Calculated properties

wurtzite AlN [P63mc], C_N-Sc_Al complex, charge 0, spin 1/2, about C3v symmetry, nucleus: Al with 4 N at 1.90 to 1.91 Å, 2.84 Å from the atom with the most spin
functional: HSE06 hybrid DFT
²⁷Al quadrupolar coupling constant: 2.77 MHz
EFG asymmetry parameter η: 0.00
∫(ρ↑ − ρ↓) dV over the atom's Voronoi cell: 0.002 electrons
p-orbital spin population in the atom's PAW sphere: -0.002 electrons

corundum (Al2O3), Tc_Al defect, charge -1, spin 1/2, about C3 symmetry, nucleus: Al with 6 O at 1.87 to 1.98 Å, 2.65 Å from the atom with the most spin
functional: r²SCAN on HSE06 geometries
²⁷Al quadrupolar coupling constant: 2.29 MHz
∫(ρ↑ − ρ↓) dV over the atom's Voronoi cell: 0.006 electrons